| crystal | system | theory | remark | result |
|---|---|---|---|---|
| amorphous InGaZnO4 | Zn atom (bonded to 4 O; 3.66 Å from the defect) (the higher in coupling of 2 such) at interstitial H (charge -1; as H on metal; nearest metals Ga at 1.6 Å, Ga at 2.1 Å, Zn at 3.3 Å, In at 3.3 Å and Ga at 3.3 Å) | r²SCAN | such values missed their lab check; a learned potential made the glass; usually not the lowest form at this charge | ⁶⁷Zn quadrupole coupling constant (C_Q) 25.8 MHz; quadrupolar asymmetry parameter ηQ 0.29 |
| OH-terminated α-cristobalite SiO2(101) bearing 4.9 single Si–OH groups per square nanometer | N atom (in C9H17HfN2O3; bonded to 2 C and Hf; accepting an H bond from O; one of 2 alike) of the adsorbed product of the step O-Hf(C5H5)(NMe2)2* + O3 → O-Hf(NMe2)2(C5H5O3)* (earlier: HfCp(NMe2)3 binds at O-H and loses NMe2 as HNMe2), adsorbed at a surface density of 0.61 × 10¹⁴ per cm² | PBEsol ΔSCF on r2SCAN+rVV10 geometries | its lab check passed, but had no case like this; the product may have lower forms | N 1s core-level binding energy (CLBE, from the surface's pre-adsorption vacuum level, aligned to one measured peak) 403.67 eV |